DFT results

[DFT (PBE)] hexagonal Sc2AlBi3 [P-6m2, No. 187]: electronic density of states near the Fermi level (within about 0.2 eV) = 0.357 states/eV per atom
[DFT (PBE)] CuAu-ordered Ga2SbAs [P-4m2]: cell parameter a = 4.235 angstrom, c-axis lattice parameter = 5.983 angstrom, density = 5.201 g/cm^3, mean NN distance = 2.565 angstrom, shortest center-to-vertex distance in the Ga coordination polyhedron = 2.535 angstrom, d_max from Ga to its first coordination shell = 2.652 angstrom